First-principles data

compound & symmetry & functional & result \\
\hline
bismuth sulfate & R-3 & r2SCAN shifted to the HSE06 gap & refractive index perpendicular to the c axis at 589 nm 1.72; n$_c$(589 nm) 1.71 \\
Ca1 In2 Te4 & I-4 & r2SCAN+rVV10 shifted to the HSE06 gap & refractive index perpendicular to the c axis at 589 nm 3.19; n$_c$(589 nm) 2.85 \\
Li3Fe4CrO8 & C2/m & r2SCAN+U shifted to the HSE06 gap & refractive index at 589 nm for light polarized at 5° to a 2.15; 589 nm index of refraction with vibration direction nearly normal to (001) 2.25; refractive index for 589 nm light polarised parallel to the b-axis 2.27 \\
C$_9$H$_{12}$ClCuN$_5$O$_6$ & P-1 & r2SCAN+rVV10 shifted to the HSE06 gap & refractive index at 589 nm for light polarized at 17° to b 1.55; refractive index at 589 nm for light polarized at 15° to a 1.77; n at 589 nm along the indicatrix axis 13° from the crystallographic c axis 2.04 \\